DFT results

crystal	case	method	remark	¹⁷O quadrupole coupling constant (C_Q) [MHz]
amorphous form of InGaZnO$_4$	O atom (bonded to 1 In, 1 Ga and 1 Zn; 2.52 Å from the defect) at interstitial H (charge +1; as a hydroxyl; nearest metals Zn at 2.3 Å, Zn at 2.3 Å, Zn at 2.5 Å, In at 2.6 Å and Ga at 2.9 Å)	HSE06 on r2SCAN geometries	such values missed their lab check; a learned potential made the glass	5.60